When Rb2PtI6 [Fm-3m, no. 225] (+3% biaxial strain in the (001) plane, other dimensions held) is calculated with DFT (PBEsol), the E(ε) − E(0) is 4.989 meV atom⁻¹ and the average of the two in-plane principal stresses (tension taken as positive) is 0.636 GPa.
When Zn7S4Se3 [R3m, no. 160] (R3m order with 14% unlike pairs) is calculated with DFT (PBEsol), the lattice constant a is 3.867 Å, the c-axis length is 66.36 Å, the ρ is 4.770 g/cc and the mean nearest-neighbour distance is 2.351 Å.